1. 4H-Ge (P63/mmc), started as P63/mmc: DFT (LDA) total energy per atom referenced to the hexagonal diamond (lonsdaleite) phase -7.62 meV per atom